Computed values

HfCl4 adsorbed on a full inhibitor layer of ethanol (bound by EtOH → C2H5O* + ½ H2; 7.8 per nm²), less one molecule per cell, on bare TaN(100) (cubic, distorted) (1.54 nm² cell) was studied in transition-state theory on optB88-vdW//r2SCAN+rVV10 (remark: not checked against measurements; its electronic state is in doubt; the adsorbed precursor has a lower state, perhaps behind a barrier; the ideal slab's distortion is peculiar to this cell; with estimated vibrations), where its 150 °C rate constant for desorption as the intact molecule, as log10(k/s⁻¹) equals 11.9 and its 250 °C rate constant for desorption as the intact molecule, as log10(k/s⁻¹) equals 12.8.

Within transition-state theory on HSE06-D3(BJ)//r2SCAN+rVV10, H2 adsorbed on amorphous Ta2O5 with 4.7 OH per nm², carrying the product of O-H* + MoOF4 → O-MoOF3* + HF (1.27 nm² cell) (remark: not checked against measurements; one patch of a glass that a learned potential made; the precursor's own reaction is doubtful; the slab has a lower form) is found to have a 150 °C rate constant for desorption as the intact molecule, as log10(k/s⁻¹) of 12.2, a 250 °C rate constant for desorption as the intact molecule, as log10(k/s⁻¹) of 12.2, a 350 °C rate constant for desorption as the intact molecule, as log10(k/s⁻¹) of 12.2 and a 450 °C rate constant for desorption as the intact molecule, as log10(k/s⁻¹) of 12.2.

H2 adsorbed on amorphous WO3 with 4.1 OH per nm² (a model of tungsten's native oxide), carrying the product of Ru(PhEt)(Et-chd) → Ru(PhEt)* + Et-chd (1.46 nm² cell) was studied in transition-state theory on rev-vdW-DF2//r2SCAN+rVV10 (remark: not checked against measurements; its electronic state is in doubt; one patch of a glass that a learned potential made; the precursor's own reaction is doubtful), where its 250 °C rate constant for desorption as the intact molecule, as log10(k/s⁻¹) equals 13.0, its 350 °C rate constant for desorption as the intact molecule, as log10(k/s⁻¹) equals 13.0 and its 450 °C rate constant for desorption as the intact molecule, as log10(k/s⁻¹) equals 13.0.

Mo(CO)6 adsorbed on (101) surface of α-cristobalite SiO2 with 4.9 Si–H bonds per nm² (1.63 nm² cell) was studied in transition-state theory on r2SCAN+rVV10 (remark: not checked against measurements), where its 150 °C rate constant for desorption as the intact molecule, as log10(k/s⁻¹) equals 12.9.

H2 adsorbed on β-Si3N4(0001) with 6.0 OH and 6.0 NH per nm², carrying the product of O-H* + Mo(C6H6)2 → O-Mo(C6H6)(C6H6·H)* (1.50 nm² cell) was studied in transition-state theory on rev-vdW-DF2//r2SCAN+rVV10 (remark: not checked against measurements; the slab has a lower form), where its 150 °C rate constant for desorption as the intact molecule, as log10(k/s⁻¹) equals 12.9, its 250 °C rate constant for desorption as the intact molecule, as log10(k/s⁻¹) equals 12.9, its 350 °C rate constant for desorption as the intact molecule, as log10(k/s⁻¹) equals 12.9 and its 450 °C rate constant for desorption as the intact molecule, as log10(k/s⁻¹) equals 12.8.

Within transition-state theory on ωB97M-V//r2SCAN+rVV10, GeCl4 adsorbed on H-passivated Si(110) with a single H bonded to every outermost Si atom (1.25 nm² cell) (remark: not checked against measurements) is found to have a 150 °C rate constant for desorption as the intact molecule, as log10(k/s⁻¹) of 12.5.

Bis(2,4-dimethylpentadienyl)ruthenium adsorbed on a full inhibitor layer of (dimethylamino)trimethylsilane (bound by SiMe3(NMe2) → SiC5H14N* + ½ H2; 1.9 per nm²) on bare Ru(0001) (1.57 nm² cell) was studied in transition-state theory on r2SCAN+rVV10 (remark: not checked against measurements; with estimated vibrations), where its 150 °C rate constant for desorption as the intact molecule, as log10(k/s⁻¹) equals 11.9.

Within transition-state theory on r2SCAN+rVV10, triisobutylaluminium adsorbed on a full inhibitor layer of butanethiol (bound by BuSH → C4H9S* + ½ H2; 6.1 per nm²), less one molecule per cell, on clean W(110) (1.48 nm² cell) (remark: not checked against measurements; the reference layer relaxed to a lower form; with estimated vibrations) is found to have a 150 °C rate constant for desorption as the intact molecule, as log10(k/s⁻¹) of 12.2.

Within transition-state theory on optB88-vdW//r2SCAN+rVV10, Mo(CO)6 adsorbed on Ge(100)-(2×1):H with one H per dimer atom (1.28 nm² cell) (remark: not checked against measurements) is found to have a 150 °C rate constant for desorption as the intact molecule, as log10(k/s⁻¹) of 11.5 and a 250 °C rate constant for desorption as the intact molecule, as log10(k/s⁻¹) of 12.5.

Within transition-state theory on rev-vdW-DF2//r2SCAN+rVV10, MoCl5 adsorbed on a full inhibitor layer of aniline (bound by aniline → aniline*; 0.9 per nm²) on a-Al2O3 (F coverage: 7.2 nm⁻²) (1.11 nm² cell) (remark: not checked against measurements; one patch of a glass that a learned potential made; the slab has a lower form; with estimated vibrations) is found to have a 250 °C rate constant for desorption as the intact molecule, as log10(k/s⁻¹) of 11.7.

Within transition-state theory on HSE06-D3(BJ)//r2SCAN+rVV10, tetrakis(dimethylamido)zirconium adsorbed on a full inhibitor layer of acetylacetone (enol) (bound by Hacac + OH* → C5H7O2* + H2O; 3.0 per nm²) on hydroxylated ZrO2(-111) in the monoclinic phase, with 4.5 bridging OH/nm² (1.33 nm² cell) (remark: not checked against measurements; with estimated vibrations) is found to have a 150 °C rate constant for desorption as the intact molecule, as log10(k/s⁻¹) of 11.9.

Tetrakis(dimethylamido)hafnium adsorbed on a full inhibitor layer of butanethiol (bound by BuSH → C4H9S* + H*; 4.4 per nm²) on bare NiSi(010) slab cut from the Pnma cell with b as its shortest edge (1.13 nm² cell) was studied in transition-state theory on rev-vdW-DF2//r2SCAN+rVV10 (remark: not checked against measurements; crowded by its periodic images; the slab has a lower form; with estimated vibrations), where its 150 °C rate constant for desorption as the intact molecule, as log10(k/s⁻¹) equals 12.3.

Tricarbonyl(1,3-cyclohexadiene)ruthenium adsorbed on a full inhibitor layer of aniline (bound by aniline → C6H6N* + ½ H2; 4.5 per nm²), less one molecule per cell, on pristine (100) surface of TiN (1.78 nm² cell) was studied in transition-state theory on optB88-vdW//r2SCAN+rVV10 (remark: not checked against measurements; with estimated vibrations), where its 150 °C rate constant for desorption as the intact molecule, as log10(k/s⁻¹) equals 10.3, its 250 °C rate constant for desorption as the intact molecule, as log10(k/s⁻¹) equals 11.8 and its 350 °C rate constant for desorption as the intact molecule, as log10(k/s⁻¹) equals 12.8.

Within transition-state theory on ωB97M-V//r2SCAN+rVV10, MoO2Cl2 adsorbed on chlorinated m-HfO2(-111) (2.3 terminal Cl/nm², 6.9 bridging Cl/nm²) (1.31 nm² cell) (remark: not checked against measurements; includes the strain of a crowded layer) is found to have a 150 °C rate constant for desorption as the intact molecule, as log10(k/s⁻¹) of 11.6 and a 250 °C rate constant for desorption as the intact molecule, as log10(k/s⁻¹) of 12.6.

Within transition-state theory on rev-vdW-DF2//r2SCAN+rVV10, methoxo(methyl)bis(methylcyclopentadienyl)hafnium adsorbed on OH/4H-SiC(0001) (one OH on every first-layer Si) (0.98 nm² cell) (remark: not checked against measurements; on the hexagonally stacked one of this polytype's two terraces) is found to have a 150 °C rate constant for desorption as the intact molecule, as log10(k/s⁻¹) of 11.7.

HfCl4 adsorbed on a full inhibitor layer of phenylphosphonic acid (bound by PhPO3H2 → PC6H6O3* + ½ H2; 4.7 per nm²) on clean Cu(111) (1.48 nm² cell) was studied in transition-state theory on optB88-vdW//r2SCAN+rVV10 (remark: not checked against measurements; with estimated vibrations), where its 150 °C rate constant for desorption as the intact molecule, as log10(k/s⁻¹) equals 11.7 and its 250 °C rate constant for desorption as the intact molecule, as log10(k/s⁻¹) equals 12.6.

Within transition-state theory on optB88-vdW//r2SCAN+rVV10, H2 adsorbed on amorphous MoO3 with 4.1 OH per nm² (a model of molybdenum's native oxide), carrying the product of O-H* + Ru(acac)2(CO)2 → O-Ru(acac)(CO)2* + Hacac (1.46 nm² cell) (remark: not checked against measurements; one patch of a glass that a learned potential made; the precursor's own reaction is doubtful) is found to have a 150 °C rate constant for desorption as the intact molecule, as log10(k/s⁻¹) of 12.9, a 250 °C rate constant for desorption as the intact molecule, as log10(k/s⁻¹) of 12.8, a 350 °C rate constant for desorption as the intact molecule, as log10(k/s⁻¹) of 12.8 and a 450 °C rate constant for desorption as the intact molecule, as log10(k/s⁻¹) of 12.7.

Si3H8 adsorbed on Si0.5Ge0.5(100)-(2×1), with one Cl on each dimer atom (1.22 nm² cell) was studied in transition-state theory on optB88-vdW//r2SCAN+rVV10 (remark: not checked against measurements; one random arrangement of the alloy), where its 150 °C rate constant for desorption as the intact molecule, as log10(k/s⁻¹) equals 12.0 and its 250 °C rate constant for desorption as the intact molecule, as log10(k/s⁻¹) equals 12.8.

Tricarbonyl(trimethylenemethane)ruthenium adsorbed on a full inhibitor layer of acetylacetone (enol) (bound by Hacac → C5H7O2* + ½ H2; 3.3 per nm²), less one molecule per cell, on clean Mo(110) (1.54 nm² cell) was studied in transition-state theory on r2SCAN+rVV10 (remark: not checked against measurements; it binds more strongly between the inhibitors; rates may be too high at low temperature; with estimated vibrations), where its 150 °C rate constant for desorption as the intact molecule, as log10(k/s⁻¹) equals 10.7 and its 250 °C rate constant for desorption as the intact molecule, as log10(k/s⁻¹) equals 12.5.

Within transition-state theory on optB88-vdW//r2SCAN+rVV10, tetrakis(dimethylamido)hafnium adsorbed on a full inhibitor layer of (dimethylamino)trimethylsilane (bound by SiMe3(NMe2) + H* → SiC3H9* + C2H7N; 2.8 per nm²) on wurtzite CoO(0001) with 5.7 bridging OH per nm² (a model of native cobalt oxide) (1.40 nm² cell) (remark: not checked against measurements; this method nearly closes the oxide's gap; with estimated vibrations) is found to have a 150 °C rate constant for desorption as the intact molecule, as log10(k/s⁻¹) of 11.0 and a 250 °C rate constant for desorption as the intact molecule, as log10(k/s⁻¹) of 12.5.

Within transition-state theory on ωB97M-V//r2SCAN+rVV10, H2 adsorbed on product state of O-H* + RuCpEt(CO)2 → O-Ru(C5H5)(CO)2* + C2H6 on amorphous TiO2 with 4.1 OH per nm² (1.46 nm² cell) (remark: not checked against measurements; one patch of a glass that a learned potential made) is found to have a 150 °C rate constant for desorption as the intact molecule, as log10(k/s⁻¹) of 12.9, a 250 °C rate constant for desorption as the intact molecule, as log10(k/s⁻¹) of 13.0, a 350 °C rate constant for desorption as the intact molecule, as log10(k/s⁻¹) of 13.0 and a 450 °C rate constant for desorption as the intact molecule, as log10(k/s⁻¹) of 13.0.